DFT results

Crystal & Symmetry & Theory & Remark & Result \\
\hline
Pt3S2 & R32 & WC & - & density of states N(E) averaged over approximately E$_{F}$ ± 0.2 eV 0.350 states/eV per atom \\
ScSbNi$_{2}$O$_{6}$ & R3, no. 146 & evGW0@r2SCAN & not the ground state; doubtful: the step to a band edge, which was taken from another method's bands, may not hold here & calculated energy gap 4.2 eV \\
In2AlGaTe4 & I-42m & r2SCAN+SOC & - & V/N 31 Å^3/atom \\
PdSrF$_{6}$ & Fm$\bar{3}$m, no. 225 & PET-MAD-S 1.6 (machine-learned potential) & - & elastic stiffness coefficient c$_{11}$ 130.1 GPa; elastic stiffness coefficient c$_{12}$ 10.66 GPa; elastic stiffness coefficient c$_{44}$ -0.44 GPa \\